r2SCAN run on O₁₂SiTa₄ (#82) finished: theoretical direct gap Eg^dir = 3.99 eV
HSE06 run on α-tetraphosphorus tetrasulfide finished: theoretical direct gap Eg^dir = 2.98 eV
HSEsol run on CdCu₂S₄Si (#121) finished: theoretical direct gap Eg^dir = 2.34 eV, mass density = 4.38 g/cm³, ΔE vs. competing phases = -28 meV per atom; vs experimental value: CdCu2S4Si (low-temperature, orthorhombic, Pmn21): density 4.2621 g/cm³ (X-ray density); CdCu2S4Si (orthorhombic, Pmn21): band gap 2.45 eV
r²SCANh run on NaZn4AsP2 (R-3m) finished: theoretical direct gap Eg^dir = 1.67 eV, mass density = 4.58 g/cm³, ΔE vs. competing phases = -6 meV per atom